Simulation summary

## wurtzite GaN alloyed with Mg and Ti at 25% and 25% of the cation sites, respectively, relaxed lattice parameters and positions (zero stress), one Ga24Mg12Ti12N48 SQS, no configurational averaging
LDA results
remark: the same calculation in r2SCAN+rVV10 missed its lab check
optical dielectric constant normal to the c-axis: 6.34
ε_∞,∥: 6.60

## neutral loss of CO on electron ionization of gaseous IrH(CO)4 (products: IrH(CO)3⁺ + CO + 2 e⁻)
PBE0-D3(BJ)//ωB97X-D3(BJ) results
remark: not checked against measurements
E_th (thermochemical, 0 K): 9.94 eV

## monoclinic As2Se3, sodium interstitial (Na_i)
HSE06 results
remark: the carriers may be the host's own; a lower state may be missing; a further charge may be stable; this method missed its lab check
sole stable charge state: 1 e

## amorphous HfO2 with 6.7 OH per nm², reaction O-H* + MoCl5 → O-MoCl4* + HCl at a full inhibitor layer of 3-hexyne (bound by hexyne + H* → C6H11*; 2.5 per nm²), 1.19 nm² cell
rev-vdW-DF2//r2SCAN+rVV10 results
remark: not checked against measurements; an unconfirmed saddle; one patch of a glass that a learned potential made; the adsorbed precursor is ionized, so this holds only at about one per cell
activation energy from the adsorbed state: 1.02 eV

## AlI3 adsorbed on Al-terminated Al3Ti(110)
optB88-vdW//rev-vdW-DF2 results
remark: the same calculation in rev-vdW-DF2 missed its lab check on binding energies; some starts fell apart, so it may be short-lived
free energy of adsorption with harmonic vibrational contributions at 200 °C and 10 Pa: -1.05 eV
free energy of adsorption with harmonic vibrational contributions at 300 °C and 10 Pa: -0.78 eV
free energy of adsorption with harmonic vibrational contributions at 400 °C and 10 Pa: -0.52 eV

## ZrSi2 [Cmcm], nitrogen interstitial (N_i)
r²SCAN results
remark: another form has nearly the same energy
relaxation volume in a 216-site supercell: 10.9 Å³
separation between the defect atom and its nearest Si neighbour: 1.75 Å
Bader charge of the N defect atom: -2.22 e

## a-SiO2 (4.1 OH/nm²), reaction CHO2* + H2 → HCOOH + H* at a full inhibitor layer of HCOOH (bound by HCOOH + OH* → CHO2* + H2O; 4.1 per nm²), 1.45 nm² supercell
r2SCAN+rVV10 results
remark: this method missed its lab check on layers' densities and losses; one patch of a glass that a learned potential made; the slab has a lower form
activation energy from the adsorbed state: 1.06 eV
transition-state energy relative to the separated reactants: 0.99 eV
E(adsorbed products) − E(separated reactants): 0.46 eV
ΔE, separated reactants → separated products: 0.97 eV
desorption energy of the gaseous by-product: 0.51 eV

## rutile TiO2, vacancy-aluminum pair (Vac_O–Al_Ti), charge 0, spin 1/2, about C1 symmetry, nucleus: Ti with 6 O at 1.86 to 2.04 Å, 2.8 Å from the atom with the most spin
HSE06 results
remark: hardly checked against measurements for such a metal; the orbital term is left out, and may be large
⁴⁷Ti anisotropic hyperfine coupling b (A∥ = a + 2b): 2.07 MHz